- BiTeO3I (P2_1/c), neutral antisite Te on the I sublattice, 24-atom cell: HSE06+D3 computed widest gap near the Fermi level 1.511 eV, computed gap between filled and empty levels 1.367 eV, net spin moment of the cell 1 μB, largest spin moment on one atom 0.597 μB
- Pt16Zn2Si9 (Cm), middle pair: r2SCAN (remark: doubtful: it includes the strain energy of another functional's geometry) interaction energy of the pair (negative for attraction) 0.367 eV
- LaSc2Rh9 (C2/m): PBEsol lowest optical phonon at the zone centre (negative if imaginary) 26.40 cm⁻¹
- SrAg2Te2 (C2/c), (010) surface, 8.8 Å film: r2SCAN+D3(BJ)-ATM ionization energy 3.88 eV
- Sr3Cu2AgZn3 (P-62c): r2SCAN+D3(BJ) (remark: doubtful: the cell and its end members may not have kept one structure) energy of mixing from SrAgZn and SrCuZn in the P-62m structure -0.410 meV/atom
- SnNiSc(110) (F-43m), 10.8 Å film: r2SCAN mean distance to the nearest neighbour 2.560 Å, distance between the film's outermost nuclei 8.638 Å, shortest distance between two atoms 2.504 Å
- InAuPd3(100) (Cmcm), 6.9 Å film: PBEsol surface energy 1.34 J/m2
- ZnCd5S5Te (Cm), neutral H interstitial, 36-atom cell, from the pure elements: HSE06 (remark: doubtful: it includes the strain energy of another functional's geometry) defect formation energy 2.14 eV
- MoSc6As2(10-10) (P-62m), 6.3 Å film: r2SCAN+SOC surface energy 1.06 J/m2
- TlLiNa2Cl6 (R3), neutral Na vacancy defect (site 1 of 2), 40-atom cell: HSE06 computed widest gap near the Fermi level 3.521 eV, net spin moment of the cell 1 μB
- MoTa3(100) (Pmma), 6.9 Å film: r2SCAN surface energy 2.77 J/m2
- Al6Au3Sr2(10-10) (P-62m), 13.7 Å film: r2SCAN work function 3.16 eV
- Al2BAs3(010) (Imm2), 17.1 Å film: WC ionization energy 4.61 eV
- Al2BaTe4(101) (P4/nbm), 7.8 Å film: HSE06 ionization energy 5.78 eV
- SrTcO3 (C2/m), (100) surface, 6.1 Å film: PBEsol ionization energy 3.24 eV
- VCoS3 (P2_1/m), neutral antisite vanadium on the Co sublattice, 30-atom cell: r2SCAN+rVV10 (remark: doubtful) density of states within about 0.4 eV of the Fermi level 0.404 states/eV per atom, spin polarisation near the Fermi level 38.92 %, net spin moment of the cell 8.005 μB, largest spin moment on one atom 1.686 μB